First-principles data

r2SCAN meta-GGA predicts that KHf2SbSe6 (No. 162) has a K0 of 22 GPa.

r2SCAN meta-GGA gives rutile-type ZrO2 (P42/mnm) a K0 of 213 GPa. As measured, ZrO2 (phase not stated) has a bulk modulus of 212 GPa.

r2SCAN+rVV10 predicts that AgInTeSe (No. 33) has a K0 of 48 GPa.

r2SCAN meta-GGA predicts that B2 LaMg has a K0 of 35 GPa.

r2SCAN+rVV10 predicts that CSe2 (No. 122) has a K0 of 51 GPa.

r2SCAN meta-GGA predicts that Bi6Mo2TeO18 (No. 1) has a K0 of 57 GPa.

r2SCAN+rVV10 predicts that NH4ZnF3 (P-4m2) has a K0 of 87 GPa.

r2SCAN+rVV10 predicts that ZnIn2GeN4 (No. 121) has a K0 of 162 GPa.